{"compound": "wurtzite CdO (11-20) surface", "system": "9.1 Å thick layer", "experiment": "CdO (Fm-3m): mean surface energy 0.5 J/m² (rough surface enthalpy from heat of dissolution of powder, heat of solution calorimetry)", "method": "PBEsol+D3", "surface energy [J/m2]": 1.20}
{"compound": "AuGaSe2 (101) surface", "space_group": "P42/m", "system": "4.4 Å thick layer", "method": "r2SCAN", "surface energy [J/m2]": 0.29}
{"compound": "In2AlN3 (100) surface", "space_group": "I-4m2", "system": "10.1 Å thick layer", "method": "r2SCAN", "surface energy [J/m2]": 1.73}
{"compound": "YZrBi (100) surface", "space_group": "I4/mmm", "system": "4.3 Å thick layer", "method": "r²SCAN+SOC", "remark": "doubtful: it includes the strain energy of another functional's geometry", "surface energy [J/m2]": 1.27}